At the transition-state theory on optB88-vdW//r2SCAN+rVV10 level, (cyclopentadienyl)tris(dimethylamido)hafnium adsorbed on a full inhibitor layer of butyltrihydroxysilane (bound by Si(nBu)(OH)3 + H* → SiC4H11O2* + H2O; 2.8 per nm²), less one molecule per cell, on a-SiO2 slab with 4.1 surface OH per nm² (1.45 nm² supercell) (remark: not checked against measurements; a better pose may have been missed; one patch of a glass that a learned potential made; the slab has a lower form; with estimated vibrations) shows a molecular desorption activation energy from the local Arrhenius slope at 250 °C of 1.09 eV, a log10 of the first-order rate constant for molecular desorption in s⁻¹ at 150 °C of 6.1, a log10 of the first-order rate constant for molecular desorption in s⁻¹ at 250 °C of 8.6 and a log10 of the first-order rate constant for molecular desorption in s⁻¹ at 350 °C of 10.3.